We ran GGA-PBEsol on RuAu3 in Cmmm and found that its νH is 0.373, its longitudinal sound velocity vl (polycrystalline) is 3.980 km/s, its speed of sound (shear waves, polycrystal) is 1.789 km/s and its Debye temperature (elastic) is 237.9 K. When Sc4CuAg3 intermetallic in Im-3m, #229 is calculated with PET-OMAD-S (machine-learned potential), the speed of sound (shear waves, polycrystal) is 2.320 km/s and the Debye temperature (elastic) is 291.8 K. We ran PET-MAD-S 1.6 (machine-learned potential) on Hf6PtAl2 in P-62m (at 4 GPa) (remark: without LO-TO splitting) and found that its highest phonon wavenumber at q = 0 (without LO–TO splitting) is 325 cm-1. We ran HISS on Ba3Mg3AsN2H3 in R3, #146 and found that its cell volume per atom is 18.7 Å^3/atom.